Simulation summary

Formula	System	Functional	Remark	Initial-state Bader charge of W (no core hole) [e]	q$_{Bader}$(W) with the core hole (hole charge included) [e]	max–min spread in initial-state W 4f7/2 chemical shifts among like atoms [eV]
bare W(110)	surface W atom (bonded to 10 W, and to O and C of the adsorbate; level with the adsorbate-free surface's top heavy atom; one of 2 alike) beside reacted tricarbonyl(2,3-dimethylbutadiene)ruthenium (split into C8H10O2Ru (on W) and CO (on W)), coverage 0.88 per nm²	r²SCAN on r²SCAN+rVV10 geometries	other products may be lower	0.35	-0.21	0.12